DFT results

When orthorhombic NaBeScTe3 (Cmcm, #63) is calculated with r2SCAN+rVV10, the a-axis hole mass mh,a is 0.15 mₑ, the effective mass of holes in the c direction is 1.4 mₑ and the mh* along b is 3.3 mₑ.
We ran r2SCAN+rVV10 on orthorhombic Rb2BaCdP2 (Pmc2_1, #26) and found that its a-axis hole mass mh,a is 0.32 mₑ, its effective mass of holes in the c direction is 0.85 mₑ and its mh* along b is 7.9 mₑ.